We ran DFT-HSE06 on the N_O–Naᵢ complex in α-quartz SiO₂ [P3₂21] (charge -1, spin 1/2, about C1 symmetry, nucleus: Na with 3 O at 2.25 to 2.27 Å and 1 N at 2.28 Å, part of the defect, 2.8 Å from the atom with the most spin) (remark: this charge is never the stable one; the isotropic part lacks core polarization) and found that its ²³Na A-tensor eigenvalue with the smallest absolute value is 95.3 MHz, its principal component of the sodium-23 hyperfine interaction with the second-largest magnitude is 95.4 MHz and its principal ²³Na hyperfine coupling constant (largest in magnitude) is 119 MHz.